Simulation summary

At the PBEsol level, orthorhombic Na2InI3 in Immm, No. 71 shows a static ε_r of 12.5. At the HSE12s level, RbTlCuAuI4 in C2 (-1% uniaxial strain along [100]) shows a frequency of the lowest Γ-point optical mode (negative values denote imaginary frequencies) of 19.70 cm⁻¹. According to optPBE-vdW, monoclinic Ti3Ge5As in C2, No. 5 has an E_f of -0.39 eV per atom. According to LDA, triclinic RbGaBrCl2 in P1, No. 1 has an atomic volume of 30.0 Å³ per atom.